{"compound": "MgZnBe2Se4", "space_group": "Pm", "method": "r2SCANh", "net moment [μB per atom]": 0.0}
{"compound": "Bi2ScGaO6", "space_group": "Cm", "method": "vdW-DF3-opt2", "net moment [μB per atom]": 0.0}
{"compound": "ScAsTe", "space_group": "P4/nmm", "method": "PBE", "net moment [μB per atom]": 0.0}
{"compound": "Lu2O6", "space_group": "P6_3/mmc", "method": "r2SCAN", "net moment [μB per atom]": 0.0}
{"compound": "LaRh4As12", "space_group": "Im-3", "method": "r2SCAN", "net moment [μB per atom]": 0.0}
{"compound": "SnZrS3", "space_group": "Pnma", "method": "PBE", "net moment [μB per atom]": 0.0}
{"compound": "InAlP2", "space_group": "I-42d", "method": "r2SCANh", "net moment [μB per atom]": 0.0}
{"compound": "EuCu4As2", "space_group": "R-3m", "method": "r2SCAN+rVV10", "net moment [μB per atom]": 1.0}
{"compound": "Cu2Hf3P4", "space_group": "P-3m1", "method": "r2SCAN", "net moment [μB per atom]": 0.0}
{"compound": "NiTaTe2", "space_group": "Pmna", "method": "PBE", "net moment [μB per atom]": 0.0}
{"compound": "Ta2OsIr", "space_group": "I4/mmm", "method": "PBE", "net moment [μB per atom]": 0.0}
{"compound": "RuMnP", "space_group": "P4/nmm", "method": "r2SCAN+rVV10", "net moment [μB per atom]": 0.0}